{"compound": "Si(100)-(2×1):Cl with one Cl on each dimer atom", "system": "etch step (*Si)GeCl3 + HCl(g) → *SiH + GeCl4(g) (HCl breaking the last Ge-Si back bond; once the site has reacted with 2 Cl2; Ge in place of the reacting Si atom), 1.18 nm² surface cell", "method": "transition-state theory on RPBE//r2SCAN+rVV10", "remark": "r2SCAN+rVV10 missed its lab check on barriers; includes the strain of a crowded layer", "decadic logarithm of the reaction rate constant in s⁻¹ for an intermediate passing over the barrier at 25 °C": -6.1, "decadic logarithm of the reaction rate constant in s⁻¹ for an intermediate passing over the barrier at 250 °C": 1.1, "decadic logarithm of the reaction rate constant in s⁻¹ for an intermediate passing over the barrier at 600 °C": 5.0}
{"compound": "ferroelectric orthorhombic (Pca2_1) Hf₀.₅Zr₀.₅O₂ (001) film sandwiched between short-circuited SrO-terminated SrVO₃(001) electrodes", "system": "8 cation planes thick, ordered alloy, cubic perovskite SrVO3 strained to fit the film, abrupt single-domain model, polarization counted from cubic fluorite", "method": "LDA on r2SCAN+rVV10 geometries", "remark": "not checked against measurements; the electrode is strained by up to 6.8%; sensitive to spin", "out-of-plane internal field E_int in the film (positive if parallel to the polarization) [MV/cm]": 1.9}
{"compound": "cubic Y2O3", "space_group": "Ia-3", "system": "P on O's site", "method": "r2SCAN with HSE06 band edges", "remark": "this method missed its lab check on levels", "zero-phonon line (ZPL) for hole capture at q = -1 [eV]": 3.23, "E_rel (h⁺ capture at q = -1) [eV]": 0.94, "mean phonon energy ħω for hole capture at q = -1 [meV]": 52, "lower bound on the HR factor for hole capture at charge -1": 17.9, "classical nonradiative hole-trapping barrier (defect charge -1 before capture) [eV]": 1.40, "emission FWHM at 300 K for hole capture in charge state -1 [eV]": 0.60}
{"compound": "elemental silver (Ag)", "space_group": "Fm3̄m", "system": "substrate-free layer, 0.95 nm thick, parallel to the (111) plane, at 300 K, for charge transport in the [101̄] direction in a slab of 4 atomic planes", "method": "PBEsol + non-self-consistent spin-orbit coupling on rescaled r2SCAN geometries", "remark": "not checked against measurements", "ballistic-limit G/W (chemical potential shift Δμ = -0.2 eV) [G₀/nm]": 11.3, "ballistic-limit G/W (chemical potential shift Δμ = -0.1 eV) [G₀/nm]": 11.6, "ballistic-limit G/W (chemical potential shift Δμ = +0.1 eV) [G₀/nm]": 11.5, "ballistic-limit G/W (chemical potential shift Δμ = +0.2 eV) [G₀/nm]": 11.6}
{"compound": "amorphous In-Ga-Zn-O (In:Ga:Zn = 2:1:2)", "system": "O atom (bonded to 1 In, 1 Ga and 2 Zn; 3.93 Å from the defect) at an O vacancy holding one H (charge -1; as H on metal; the missing O was bonded to 3 In and 1 Ga; nearest metals Ga at 1.6 Å, In at 2.2 Å, In at 2.4 Å, In at 2.5 Å and Ga at 3.4 Å)", "method": "HSE06 on r2SCAN geometries", "remark": "such values missed their lab check; a learned potential made the glass; it may ionize in a larger cell; metals trap two of the electrons, and in HSE06 such forms are almost never as stable as charge +1; includes a lasting rearrangement of the glass", "¹⁷O quadrupolar coupling constant C_Q [MHz]": 2.48}
{"compound": "a free-standing (110) film of 6 cation layers cut from tetragonal (P42/nmc) Hf0.5Zr0.5O2", "system": "indexed on a 3.6 × 3.6 × 5.2 Å cell, Hf and Zr in alternate planes, with 2 × (O added as a peroxide) on each face per 26 Å² cell", "method": "r2SCAN+rVV10", "remark": "not checked against measurements; only metastable; rough", "energy of an S = 1 state with respect to the S = 0 state [eV]": 3.6}
{"compound": "tetragonal (P42/nmc) Hf₀.₅Zr₀.₅O₂:Ga with Ga at a cation-site fraction of 12.5% and compensating V_O at an O-site fraction of 3.12%", "system": "in-plane cell vectors of the polar phase's (001) plane scaled by 0% biaxial strain, own orientation of lowest energy, one special quasi-random Hf₁₄Zr₁₄Ga₄O₆₂ cell", "method": "r2SCAN+rVV10", "remark": "the tetragonal cell is distorted, and is tetragonal only on average", "effective coordination number of Ga": 4.2, "mean Ga bond length [angstrom]": 1.896, "effective coordination number of Hf": 6.4, "mean Hf bond length [angstrom]": 2.123, "effective coordination number of Zr": 6.6, "mean Zr bond length [angstrom]": 2.148}
{"compound": "electron-induced heterolytic cleavage CFCl₂Br → CCl₂Br⁺ + F⁻ in the gas phase", "method": "ωB97M-V//ωB97X-D3(BJ)", "remark": "not checked against measurements", "thermodynamic energy threshold E_thr at 0 K [eV]": 9.09}
{"compound": "the reaction HF* → F* + H* on Mo(321) precovered with 10.8 F per nm²", "system": "1.11 nm² cell", "method": "rev-vdW-DF2", "remark": "not checked against measurements", "reaction energy at infinite separation of the adsorbed species [eV]": -0.73}
{"compound": "dinickel silicide (Ni₂Si)", "space_group": "Pnma", "system": "Ti_Ni, Ni (4c), 1NN: Si, 2.32 Å", "method": "PBEsol + defect scattering theory", "remark": "not checked against measurements", "direction-averaged residual resistivity per atomic percent in the dilute limit [μΩ cm per at.%]": 42.6}
{"compound": "polar orthorhombic (Pca21) HfO₂ with Ca on 6.25% of the cation sites and compensating vacancies on 3.12% of the O sites", "system": "one Hf₃₀Ca₂O₆₂ quasi-random supercell as a single-domain (001) film, equibiaxial strain of 0%, Voigt axes set with 1 on the long axis and 3 on the polarization vector counted from the fluorite structure", "method": "DFT-r2SCAN", "remark": "not checked against measurements", "elastic stiffness coefficient c44 (Voigt notation) [GPa]": 88, "elastic stiffness coefficient c55 (Voigt notation) [GPa]": 77, "elastic stiffness coefficient c66 (Voigt notation) [GPa]": 111}
{"compound": "an isolated pair of neutral Ru and Bi atoms", "system": "lowest electronic state found, relative to the separate atoms", "method": "scalar-relativistic PBE0", "remark": "not checked against measurements; lacks spin-orbit coupling, which matters here", "interaction energy at a separation of 2 Å [eV]": 1.609, "interaction energy at a separation of 2.2 Å [eV]": -0.861, "interaction energy at a separation of 2.4 Å [eV]": -1.639}
{"compound": "TaF₅ on an isolated monolayer of MoS₂", "system": "molecularly adsorbed at 0.72 per nm²", "method": "HSE06-D3//r2SCAN+rVV10", "remark": "not checked against measurements; counts from the monomer, though the vapour can be largely dimers", "E_slab+ads − E_slab − E_ads,free [eV]": -0.68}
{"compound": "(100) face of Cu₂O with 5.6 bridging OH groups per square nanometer, as a model of natively oxidized copper, against amorphous SiO₂ with 4.1 OH groups per square nanometer", "system": "initial uptake of MoCl5 after the inhibitor butylphosphonic acid (100 Pa; a full layer wherever it stays), 10 Pa precursor partial pressure", "method": "transition-state theory on HSE06-D3(BJ)//r2SCAN+rVV10 (no better than guessing on published processes)", "remark": "r2SCAN+rVV10 missed its lab check on sticking probabilities; first steps on ideal surfaces, not a film's selectivity; one patch of a glass that a learned potential made; the slab has a lower form; this approach missed its lab check on selectivity; uptake on SiO2 is rough; uptake on oxidised Cu may be too low", "lg of the uptake rate on surface-oxidised Cu relative to that on SiO₂, at 250 °C": -40.8, "lg of the uptake rate on surface-oxidised Cu relative to that on SiO₂, at 400 °C": -31.5, "lg of the uptake rate on surface-oxidised Cu relative to that on SiO₂, at 550 °C": -25.6}
{"compound": "C DB backed by three Si atoms near the 4H-SiC(0001)/Al₂O₃ interface", "system": "1.0 Å into the 4H-SiC from interface 2, the C face, (000-1), of 4H-SiC against Al2O3, total charge 0, reaction: among the atoms of C• + H2, a step that breaks C-H and Al-H and forms C-H, Al-H and Al-H", "method": "DFT-HSE06", "remark": "one path at one site in one model; a more direct path may be much lower; the dangling bond's spin starts on another atom; an end point may not be fully relaxed; more than one step, with one saddle converged; this method missed its lab check", "energy of the transition state relative to the final state [eV]": 0.82}
{"compound": "bare (111) surface of cubic bixbyite In₂O₃", "system": "Cl atom (bonded to 3 In of the surface) of the adsorbed product of the step MoO2Cl2 → MoO2Cl* + Cl*, surface coverage 0.56 nm⁻²", "method": "r2SCAN+rVV10", "remark": "the product may have lower forms", "distance from Cl to the nearest surface In atom [angstrom]": 2.59, "length of the longest bond from chlorine to surface indium [angstrom]": 2.80, "height relative to the topmost heavy atom of the surface before adsorption [angstrom]": 0.6}
{"compound": "Rh(hfac)(CO) adsorbed on Rh(211)", "system": "hfac: hexafluoroacetylacetonate", "method": "RPBE//rev-vdW-DF2", "remark": "the same calculation in rev-vdW-DF2 missed its lab check", "formation energy with Rh(s), CH₄(g), H₂O(g), HF(g) and H₂(g) as reference species [eV]": 12.59}
{"compound": "gaseous BiBr", "system": "name: bismuth monobromide", "method": "ωB97X-D3(BJ)", "Hirshfeld atomic charge of Bi [e]": 0.21, "Hirshfeld atomic charge of Br [e]": -0.21, "Hirshfeld spin population ρ_spin(Bi)": 1.85, "Hirshfeld spin population ρ_spin(Br)": 0.15}
{"compound": "polar o-ZrO₂ co-doped with cation-site La (6.25%) and anion-site F (3.12%)", "system": "fully relaxed Zr₃₀La₂O₆₂F₂ supercell, one special quasi-random structure", "method": "r2SCAN+rVV10", "remark": "not checked against measurements", "calculated bandgap energy (counting any defect levels) [eV]": 4.4}
{"compound": "[Ge(H₃SiO₄)(OH)₃] (solvent: water)", "system": "tetrahedral, singlet, ligand bound by 1 O, protonated at O ×3; ligand, in any protonation state: silicate", "method": "B3LYP-D4/C-PCM with no outer waters", "maximum harmonic vibrational wavenumber [cm-1]": 3812}
{"compound": "CH3CNCH2 adsorbed on Al/Rh-terminated RhAl(110)", "method": "rev-vdW-DF2", "remark": "this method missed its lab check", "formation energy taking CH₄(g), NH₃(g) and H₂(g) as reference states [eV]": 3.46}
{"compound": "argutite (germanium oxide)", "system": "Hᵢ–Al_Ge pair, energetically preferred configuration in each charge state", "method": "DFT-HSE06", "remark": "not checked against measurements", "algebraically smallest eigenvalue of Pij, the elastic dipole tensor, in the 0 charge state (positive if the crystal expands) [eV]": -0.4, "middle principal value of the elastic dipole tensor Pij at q = 0 (positive = expands the crystal) [eV]": 1.5, "largest eigenvalue of the defect force-dipole tensor at charge 0 (positive when the defect expands the lattice) [eV]": 7.4}
{"compound": "alpha-quartz silicon dioxide", "space_group": "P3₂21", "system": "P_Si–Ga_Si pair, charge -1, spin 1/2, about C1 symmetry, nucleus: O with 1 Si at 1.61 Å and 1 P at 1.69 Å, 1.69 Å from the atom with the most spin", "method": "PBEsol on HSE06 geometries", "remark": "this charge is never the stable one", "¹⁷O A_iso [MHz]": -144, "¹⁷O axial hyperfine parameter b with A∥ = a + 2b [MHz]": -26.5, "CQ(¹⁷O) [MHz]": -5.72, "spin density integrated over the atom's Voronoi cell [electrons]": 0.173}
{"compound": "Mo(HN(CH3)2)(N(CH3)2)(NH2) adsorbed on Mo/N-terminated β-Mo2N(001)", "method": "r2SCAN+rVV10//rev-vdW-DF2", "remark": "the same calculation in rev-vdW-DF2 missed its lab check", "formation energy referenced to solid Mo and gas-phase CH₄, NH₃ and H₂ [eV]": 1.13}